CuBS2 (P21), +1.5% uniaxial strain along [001]; DFT (r2SCAN); mean atomic volume: 16 Å^3/atom
Cu2GeO3 (Imm2); DFT (r2SCAN); mean atomic volume: 12 Å^3/atom